Computed values

LaNaO2 in R-3m, #166, at 10 GPa | AM05 | computed band gap: 2.3 eV
YGa2AlN4 in Pm, -1.6% uniaxial strain along [100] | HSE06@PBE | computed band gap: 2.5 eV
HgTe (mercury telluride) in P3221, #154 | HSE06@PBE | computed band gap: 1.2 eV [expt.: HgTe (F-43m): band gap = 0.0 eV (300 K)]
IMgPZn in P3m1, #156, at 8 GPa | HSE06@PBE | computed band gap: 2.1 eV
W6PtPd in P4/mmm | r2SCAN | computed band gap: 0.0 eV
BrCsF in I4/mmm, #139, +1.5% biaxial (001) strain at constant perpendicular cell length | HSE06@PBE | computed band gap: 3.9 eV
B4Co3Ni5 in Amm2, #38, ε_biax = -3% in the (001) plane | rSCAN | computed band gap: 0.0 eV
CdSO4 in Cmcm, on the lattice of CaSO4 | HSE06@PBE | computed band gap: 5.0 eV
GaIn3SSe3 in P3m1, #156, ε_biax = -4.5% in the (0001) plane | B3LYP | computed band gap: 2.4 eV
Nb2P3Ta in Fdd2, #43, ε_biax = +0.75% in the (001) plane | PBE | computed band gap: 0.0 eV
Al2Ga3InN6 in R3, #146, ε_biax = +3% in the (0001) plane | LDA | computed band gap: 1.6 eV
Ge2Ru in Cmce, #64 | r2SCAN | computed band gap: 0.0 eV
ordered Ta0.5Nb0.5N in P-6m2, #187, ε_[11-20] = +1.5%, uniaxial | PBEsol | computed band gap: 0.0 eV
Ge2Te5Ti2 in P-3m1, #164, ε_[11-20] = +2%, uniaxial | LDA | computed band gap: 0.0 eV
ordered MoS1.5Te0.5 in P3m1, #156, ε_[0001] = +0.75%, uniaxial | LDA | computed band gap: 0.3 eV
Cl3NNi3 in Pm-3m, #221 | PBEsol | computed band gap: 0.0 eV
MoSe2 (molybdenum diselenide), sheet, at the lattice parameters of MoS2 | HSE06@PBE | computed band gap: 1.8 eV
K4ZnP2 in C2221, +3% biaxial strain in the (001) plane | TPSS | computed band gap: 1.2 eV
ThPb3 in Pm-3m | AM05+SOC | computed band gap: 0.0 eV [expt.: band gap = 0 eV (AuCu3 type, a metal, no gap)]
AlCu2GaSe4 in I-4, #82, ε_[001] = -1.5%, uniaxial | rSCAN | computed band gap: 0.8 eV [expt.: unstrained CuAl0.5Ga0.5Se2 (alloy): band gap = 2.21 eV (single crystal, 10 K, from A exciton series, wavelength-modulated reflectivity)]
Ga2LaO6Y in R32, #155 | HSEsol | computed band gap: 5.6 eV
BInN2 in P3m1, #156 | PBEsol | computed band gap: 0.8 eV
Ga3P2N in Cmc21, +1.6% uniaxial strain along [001] | vdW-DF-cx | computed band gap: 1.3 eV
Ba2SrTi3O9 in Cmmm | GLLB-SC | computed band gap: 3.8 eV
AlAsInP in Pmm2, #25, ε_biax = -1.5% in the (001) plane | revPBE+D3(BJ) | computed band gap: 1.0 eV
Al3La2O9Y in Cmmm, #65 | HSE06@PBE | computed band gap: 4.9 eV
SiGe in P-6m2, -1.6% uniaxial strain along [11-20] | revPBE (remark: doubtful: so small a gap may close between the k-points) | computed band gap: 0.0 eV [expt.: Si0.5Ge0.5 (alloy, amorphous): optical gap = 1.45 eV (film, hydrogenated a-Si,Ge:H, about 50 at.% Ge, glow discharge, Tauc plot)]
LaH2F in P6/mmm, -0.8% uniaxial strain along [11-20] | LDA | computed band gap: 1.7 eV
CN3V4 in Cmmm, #65, at the lattice parameters of Nb4CN3 | BLYP | computed band gap: 0.0 eV
BiK2O6Ta in P4/mmm, #123, at 10 GPa | PBE | computed band gap: 0.0 eV
MgO (magnesium oxide) in P42/mnm, #136, ε_[001] = -1%, uniaxial | GW (G0W0 from PBEsol) | computed band gap: 5.7 eV [expt.: unstrained MgO (phase not stated): band gap = 7.8 eV (bulk value, approximate)]
Br6Cs2TiW in P-3m1, #164, at the lattice parameters of Cs2TiWI6 | r2SCAN | computed band gap: 0.0 eV